Computed values

According to r²SCAN+rVV10, a bilayer of BiTeI (Te-Bi-I from the bottom) in AbC CaB stacking (sites lettered from the bottom, anions in capitals) (remark: not checked against measurements) has an energy difference ΔE from the AbC AbC configuration of 89.45 meV per unit cell, an interlayer spacing d (between the facing atomic planes) of 4.072 Å and a Δφ (electrostatic potential in vacuum, above minus below) of -740.6 mV.

At the r²SCAN+rVV10 level, a parallel bilayer of CdI2-type PbBr2 midway between AbC AbC and AbC BcA stacking (sites lettered from the bottom, anions in capitals) (remark: not checked against measurements) shows an energy difference ΔE from the AbC AbC configuration of 17.95 meV per unit cell and an interlayer spacing d (between the facing atomic planes) of 3.166 Å.

According to r²SCAN+rVV10, a parallel bilayer of GeI2 midway between AbC AbC and AbC BcA stacking (sites lettered from the bottom, anions in capitals) (remark: not checked against measurements) has an energy difference ΔE from the AbC AbC configuration of 16.84 meV per unit cell and an interlayer spacing d (between the facing atomic planes) of 3.579 Å.

According to r²SCAN+rVV10, a bilayer of ZrSSe (S-Zr-Se from the bottom) on SnS2 with its upper layer shifted 7/12 of the cell's long diagonal from AbC CaB stacking (sites lettered from the bottom, anions in capitals, strained to a common lattice, AbC AbC is at 1/3) (remark: not checked against measurements) has an energy difference ΔE from the AbC AbC configuration of 19.67 meV per unit cell, an interlayer spacing d (between the facing atomic planes) of 3.150 Å and a Δφ (electrostatic potential in vacuum, above minus below) of -18.1 mV.